DFT results

RbKZnO2 in I4mm was studied in AK13 (remark: doubtful), where its direction-averaged hole mass m_h (harmonic mean) equals 3.221 mₑ.
CsKPdICl3 in Pm was studied in DFT (r2SCAN) (remark: doubtful), where its direction-averaged hole mass m_h (harmonic mean) equals 1.964 mₑ.
Within r2SCAN+D3(BJ)-ATM, gallium vanadate in Cmcm is found to have a direction-averaged hole mass m_h (harmonic mean) of 1.772 mₑ.
Within EV93, BaLaBS4 in C2/m (remark: doubtful) is found to have a direction-averaged hole mass m_h (harmonic mean) of 1.069 mₑ.
Within DFT (r2SCAN), BaAg2SiSe3S in Cm is found to have a direction-averaged hole mass m_h (harmonic mean) of 0.462 mₑ, a highest Γ-point phonon frequency of the simulation cell of 495.1 1/cm and an alloy formation enthalpy from the I-42m parent compounds BaAg2SiSe4 and BaAg2SiS4 of 3.764 meV atom⁻¹.
Within MS0, Al7NP3As3 in R3m is found to have a direction-averaged hole mass m_h (harmonic mean) of 0.366 mₑ.
Within optB88-vdW+U, AgCuGa2SeSTe2 in P1 is found to have a direction-averaged hole mass m_h (harmonic mean) of 0.174 mₑ.
Within PBEsol+U, LuInOSe2 in P4/nmm (remark: doubtful) is found to have a direction-averaged hole mass m_h (harmonic mean) of 0.861 mₑ.
Within r2SCAN+D3(BJ)-ATM, HfSn4S6Se4 in P3m1 is found to have a direction-averaged hole mass m_h (harmonic mean) of 0.287 mₑ.
SnCd2Zn3Te6 in P3m1 was studied in DFT (LDA), where its direction-averaged hole mass m_h (harmonic mean) equals 0.535 mₑ.
Within DFT-PBEsol, ordered Sc0.25Ga0.25Al0.5N in P3m1 is found to have a direction-averaged hole mass m_h (harmonic mean) of 0.837 mₑ, a VRH shear modulus G of 79.07 GPa, a Hill Young's modulus E_H of 206.8 GPa, a single-crystal elastic constant C11 of 310.4 GPa and a single-crystal elastic constant C12 of 119.5 GPa.
CsKLi2Sn2S4 in Cm was studied in DFT-PBEsol, where its direction-averaged hole mass m_h (harmonic mean) equals 1.534 mₑ, its VRH shear modulus G equals 8.81 GPa, its Hill Young's modulus E_H equals 22.45 GPa, its highest Γ-point phonon frequency of the simulation cell equals 450.4 1/cm, its Hill-averaged Poisson ratio equals 0.274 and its longitudinal sound speed in the polycrystalline material equals 2.882 km s⁻¹.
Within DFT (LDA), LiIrO2 in P-3m1 (remark: doubtful) is found to have a direction-averaged hole mass m_h (harmonic mean) of 1.730 mₑ.
Sr4TiSnO8 in C2/m was studied in r2SCAN+D3(BJ)-ATM (remark: doubtful), where its direction-averaged hole mass m_h (harmonic mean) equals 1.591 mₑ.
Within r2SCAN+D4, AgZn2AlS4 in I-42m is found to have a direction-averaged hole mass m_h (harmonic mean) of 0.702 mₑ.
Within MN12-L, MgGeAsP in I212121 is found to have a direction-averaged hole mass m_h (harmonic mean) of 0.293 mₑ.
Within DFT-PBEsol, ordered Na2AuP0.5As0.5 in Amm2 (remark: doubtful: the gap is so narrow that the bands may be inverted) is found to have a direction-averaged hole mass m_h (harmonic mean) of 0.298 mₑ.
titanium orthosilicate in Pnc2 was studied in DFT (r2SCAN), where its direction-averaged hole mass m_h (harmonic mean) equals 1.454 mₑ.
Within hybrid DFT (HSE06), BeCdHg3Te5 in P1 is found to have a direction-averaged hole mass m_h (harmonic mean) of 0.159 mₑ and an alloy formation enthalpy from the I-4 parent compounds BeCd4Te5 and BeHg4Te5 of 1.200 meV atom⁻¹.
KGeAs in R3m was studied in SG4, where its direction-averaged hole mass m_h (harmonic mean) equals 0.272 mₑ, its VRH shear modulus G equals 23.15 GPa, its Hill Young's modulus E_H equals 56.84 GPa, its single-crystal elastic constant C11 equals 75.86 GPa and its single-crystal elastic constant C12 equals 20.59 GPa.
Within DFT (r2SCAN), PtHgF6 in R-3 (remark: doubtful: two programs disagree under PBEsol) is found to have a direction-averaged hole mass m_h (harmonic mean) of 3.060 mₑ.
SbN2F5 in Immm was studied in PBEsol+D3 (remark: doubtful: it relaxed to a cell whose proportions differ from the given one's by over 8%), where its direction-averaged hole mass m_h (harmonic mean) equals 4.687 mₑ.
Within DFT-PBEsol, CsAg2RhCl6 in R-3 (remark: doubtful) is found to have a direction-averaged hole mass m_h (harmonic mean) of 2.220 mₑ.
ordered Hg0.5Zn0.5S in Cm was studied in DFT (LDA), where its direction-averaged hole mass m_h (harmonic mean) equals 0.203 mₑ.
HfSnPtSe6 in R3 was studied in vdW-DF3-opt2, where its direction-averaged hole mass m_h (harmonic mean) equals 0.411 mₑ.
Cd3Zn3S4Te2 in P3m1 was studied in DFT-PBEsol, where its direction-averaged hole mass m_h (harmonic mean) equals 0.223 mₑ, its VRH shear modulus G equals 21.14 GPa, its Hill Young's modulus E_H equals 56.60 GPa, its single-crystal elastic constant C11 equals 88.52 GPa and its single-crystal elastic constant C12 equals 46.42 GPa.
Within DFT-PBEsol, Ca3HgF8 in Pm-3m is found to have a direction-averaged hole mass m_h (harmonic mean) of 2.280 mₑ, a VRH shear modulus G of 34.13 GPa, a Hill Young's modulus E_H of 90.91 GPa, a highest Γ-point phonon frequency of the simulation cell of 389.6 1/cm, an alloy formation enthalpy from the Fm-3m parent compounds CaF2 and HgF2 of 2.063 meV atom⁻¹ and a Hill-averaged Poisson ratio of 0.332.
CaMg2N2O8 in P-3 was studied in DFT (r2SCAN) (remark: doubtful), where its direction-averaged hole mass m_h (harmonic mean) equals 3.520 mₑ.
Be3Zn5S7Se in P3m1 was studied in HLE16, where its direction-averaged hole mass m_h (harmonic mean) equals 0.593 mₑ.
BaB2ZrS3O3 in P1 was studied in DFT (r2SCAN) (remark: doubtful), where its direction-averaged hole mass m_h (harmonic mean) equals 3.021 mₑ.
Within DFT-PBEsol, Be5S4Te in I-4m2 is found to have a direction-averaged hole mass m_h (harmonic mean) of 0.445 mₑ, a VRH shear modulus G of 58.61 GPa, a Hill Young's modulus E_H of 143.6 GPa, a single-crystal elastic constant C11 of 177.9 GPa and a single-crystal elastic constant C12 of 27.11 GPa.
Within mBJ, AgTlS in P-6m2 (remark: doubtful) is found to have a direction-averaged hole mass m_h (harmonic mean) of 0.341 mₑ.